Computed values

According to PBE+SOC, marcasite-type RuAs₂ (remark: doubtful) has a hole mass (harmonic mean over directions) of 0.290 m_e. At the DFT (PBEsol) level, orthorhombic Tl₂ClI in Amm2, No. 38 (under uniaxial strain of -3% in the [100] direction) shows a hole mass (harmonic mean over directions) of 0.334 m_e, an energy relative to the unstrained cell of 1.177 meV/atom and a uniaxial stress, positive in tension of -0.366 GPa. According to DFT (PBEsol), anatase-type ZrO2 in I41/amd (remark: doubtful) has a hole mass (harmonic mean over directions) of 1.182 m_e. According to DFT (PBE), a sheet of W2SSe3 has a hole mass (harmonic mean over directions) of 0.441 m_e. At the PW91 level, Cu3TeS3Cl in R3m (-2.4% biaxial strain in the (10-10) plane, other dimensions held) (remark: doubtful) shows a hole mass (harmonic mean over directions) of 0.862 m_e. At the PW91 level, cubic SrTiO₃ (at p = 3 GPa) (remark: doubtful) shows a hole mass (harmonic mean over directions) of 1.108 m_e. At the DFT (PBEsol) level, orthorhombic Pb₂ZrHfO₆ in Pmm2, No. 25 (+2% biaxial strain parallel to (001), zero out-of-plane strain) (remark: doubtful) shows a hole mass (harmonic mean over directions) of 0.625 m_e. At the DFT (PBE) level, orthorhombic BaSrHfSnO₆ in Pmmm, No. 47 (uniaxially strained by +1.6% along [010], zero transverse strain) (remark: doubtful) shows a hole mass (harmonic mean over directions) of 1.207 m_e.